Computed values

Formula & Symmetry & Case & Functional & K$_{0}$ [GPa] \\
\hline
Al$_{3}$Co$_{2}$W$_{3}$ & P-62m, No. 189 & - & PET-OMat-S (machine-learned potential) & 192 \\
Au$_{3}$GaSr & P4/nmm, No. 129 & - & SevenNet-0 (machine-learned potential) & 57 \\
CsO$_{2}$Tm & R-3m, No. 166 & same cell size and shape as RbTmO$_{2}$ & GGA-PBEsol & 121 \\
As$_{2}$In$_{3}$P & Pm, No. 6 & Pm ordered phase, 44% dissimilar pairs & GFN1-xTB (tight binding) & 58 \\